{"formula": "chalcopyrite ZnGeP2", "sg": "I-42d", "xc": "hybrid DFT (HSE06)", "complexity factor of the electrons in HSE06": 4.2, "electron mass in HSE06, in the lightest direction [mₑ]": 0.30, "electron mass in HSE06, in the heaviest direction [mₑ]": 0.45, "least vertical distance from the electrons' band to the next, near its edge, in HSE06 [eV]": 0.00, "assured complexity factor of the electrons in HSE06": 4.2, "assured density-of-states mass of the electrons in HSE06 [mₑ]": 1.00}
{"formula": "mercury tin selenide Hg2SnSe4", "sg": "I-4, No. 82", "xc": "hybrid DFT (HSE06)", "complexity factor of the electrons in HSE06": 0.9, "electron mass in HSE06, in the lightest direction [mₑ]": 0.10, "electron mass in HSE06, in the heaviest direction [mₑ]": 0.12, "least vertical distance from the electrons' band to the next, near its edge, in HSE06 [eV]": 1.96, "assured complexity factor of the electrons in HSE06": 0.9, "assured density-of-states mass of the electrons in HSE06 [mₑ]": 0.10}
{"formula": "thallium aluminum telluride TlAlTe2", "sg": "I4/mcm, No. 140", "xc": "hybrid DFT (HSE06)", "complexity factor of the electrons in HSE06": 1, "electron mass in HSE06, in the lightest direction [mₑ]": 0.43, "electron mass in HSE06, in the heaviest direction [mₑ]": 0.43, "least vertical distance from the electrons' band to the next, near its edge, in HSE06 [eV]": 1.78, "assured complexity factor of the electrons in HSE06": 1, "assured density-of-states mass of the electrons in HSE06 [mₑ]": 0.42}
{"formula": "ZnIn2Te4", "sg": "I-4", "xc": "hybrid DFT (HSE06)", "complexity factor of the electrons in HSE06": 0.9, "electron mass in HSE06, in the lightest direction [mₑ]": 0.14, "electron mass in HSE06, in the heaviest direction [mₑ]": 0.19, "least vertical distance from the electrons' band to the next, near its edge, in HSE06 [eV]": 0.23, "assured complexity factor of the electrons in HSE06": 0.9, "assured density-of-states mass of the electrons in HSE06 [mₑ]": 0.14}